Calculated properties

Compound, Symmetry, Case, Method, Remark, Electronic density of states near the Fermi level (within about 0.4 eV) [states/eV per atom]
Ag3 Au3 In1 Sn1, No. 187, 3 + 3 superlattice, DFT-r2SCAN, "doubtful: the average over energy may be far from the value at the Fermi level itself, and can even change the other way", 0.280